Simulation summary

We ran r2SCAN on a Zn atom (bonded to 4 O; 3.57 Å from the defect) at an O vacancy holding two H (charge +2; as one H on metal and a hydroxyl; the missing O was bonded to 1 In and 2 Ga; nearest metals Ga at 1.9 Å, In at 1.9 Å, Ga at 3.1 Å, Ga at 3.2 Å and Ga at 3.6 Å) in amorphous 2:3:1 indium-gallium-zinc oxide (remark: such values missed their lab check; a learned potential made the glass; includes a lasting rearrangement of the glass) and found that its ⁶⁷Zn quadrupole coupling constant (C_Q) is 20.8 MHz and its EFG tensor asymmetry is 0.36.

When a Zn atom (bonded to 4 O; 3.84 Å from the defect) at interstitial H (charge -1; as a hydroxyl; nearest metals Zn at 2.4 Å, Zn at 2.6 Å, Zn at 2.7 Å, Zn at 2.9 Å and Zn at 3.0 Å) in amorphous In-Zn mixed oxide with a molar In-to-Zn ratio of 1:5 is calculated with LAK on r²SCAN geometries (remark: such values missed their lab check; a learned potential made the glass; it may ionize in a larger cell; metals trap two of the electrons, and in HSE06 such forms are almost never as stable as charge +1), the ⁶⁷Zn quadrupole coupling constant (C_Q) is -21.4 MHz.

We ran r2SCAN on a Zn atom (bonded to 4 O; 2.47 Å from the defect) at interstitial H (charge +1; as a hydroxyl; nearest metals Zn at 2.4 Å, Zn at 2.5 Å, Zn at 2.7 Å, In at 2.8 Å and Zn at 3.0 Å) in amorphous In-Zn mixed oxide with a molar In-to-Zn ratio of 1:3 (remark: such values missed their lab check; a learned potential made the glass) and found that its ⁶⁷Zn quadrupole coupling constant (C_Q) is 18.2 MHz and its EFG tensor asymmetry is 0.28.

When a Zn atom (bonded to 4 O; 3.94 Å from the defect) at interstitial H (charge -1; as a hydroxyl; nearest metals Zn at 2.7 Å, In at 2.7 Å, Zn at 2.8 Å, Zn at 3.1 Å and Zn at 3.1 Å) in amorphous In-Zn mixed oxide with a molar In-to-Zn ratio of 1:2 is calculated with HSE06 on r²SCAN geometries (remark: such values missed their lab check; a learned potential made the glass; it may ionize in a larger cell; metals trap two of the electrons, and in HSE06 such forms are almost never as stable as charge +1; includes a lasting rearrangement of the glass), the ⁶⁷Zn quadrupole coupling constant (C_Q) is -13.7 MHz.